We ran Meep, on r²SCAN on ScTlS2 (P63/mmc, No. 194) (gap: own, wavelength: 193, period: 100, width: 30, height: 150) and found that its polarization extinction ratio (PER) of the wire grid at 193 nm is 15.3 dB and its transmission of the wire grid at 193 nm is 28 %.

When RuCoS4 (P21/c, No. 14) is calculated with Meep, on r²SCAN, the polarization extinction ratio (PER) of the wire grid at 193 nm is 28.9 dB and the transmission of the wire grid at 193 nm is 27 %.